First-principles data

Within one-shot HSE06 on r2SCAN+rVV10 orbitals and geometries, a free-standing (111) slab of polar orthorhombic (Pca21) HfO2 with 5 cation layers (polar c axis, 1 O replaced by N on the positive surface and as many H⁺ adsorbed on the negative surface per 45 Å² cell) (remark: not checked against measurements) is found to have a γ_surf (mean of both faces, relative to the crystal and free NH3 and H2O at 0 K) of 1.46 J/m², an energy with respect to the bulk monoclinic (P21/c) phase and isolated NH3 and H2O molecules at 0 K of 481.4 meV per cation, a bulk energy of the parent phase with respect to monoclinic P21/c bulk of 71.9 meV per cation and a per-pair energy of placing charges on the bare film's surfaces by reaction with NH3 and elimination of H2O (negative means energetically favourable) of 0.583 eV.
Within r2SCAN+rVV10, an unsupported (001) nanosheet comprising 6 cationic layers of t-ZrO2 (P42/nmc) (hkl in the 3.6 × 3.6 × 5.2 Å cell setting, 2 NH3/26 Å² adsorbed on each face) (remark: not checked against measurements; it may have no barrier to the lower form; only metastable) is found to have a γ_surf (mean of both faces, relative to the crystal and free NH3 at 0 K) of 0.46 J/m², an E_rel w.r.t. monoclinic P21/c bulk and NH3(g) at 0 K of 184.1 meV per cation, a mean NH3 uptake energy per molecule, relative to the adsorbate-free film (negative if downhill) of -0.960 eV and a relative energy (vs. this slab's lowest-energy structure found) of 18 meV per cation.
an isolated slab with 5 metal-atom layers built from bulk P21/c Hf0.5Zr0.5O2 in the (-111) orientation (Hf/Zr alternating plane by plane, εxx = εyy = +3%, unpassivated) was studied in one-shot HSE06 on r2SCAN+rVV10 orbitals and geometries (remark: not checked against measurements), where its γ_surf (mean of both faces, relative to the equally strained crystal) equals 1.22 J/m², its total energy referenced to the zero-strain bulk monoclinic phase (space group P21/c) equals 423.2 meV per cation and its ΔE_bulk of the parent crystal at the same strain vs. the strain-free m-phase (P21/c) equals 68.6 meV per cation.